First-principles data

[at 532 nm, r2SCAN carried to HSE06's gap by Miller's rule] BP₇O₁₀N₆ [P1], wavelength: 532: maximum phase-matched effective nonlinear coefficient at 532 nm = 1.20 pm/V, phase-matched figure of merit d_eff²/n³ at 532 nm = 0.29 pm²/V², orientationally averaged second-order non-linear coefficient d for a 532 nm pump = 1.67 pm/V, d_max at 532 nm for E(2ω) ∥ E(ω) = 2.71 pm/V